rhombohedral LaAlO3 [R-3c], interstitial Ta; r2SCAN (remark: the spin is unsure; a lower state may be missing); unpaired electron count at charge +3: 0.0; unpaired electron count at charge +2: 1; unpaired electron count at charge +1: 2; unpaired electron count at charge 0: 1; unpaired electron count at charge -1: 0.0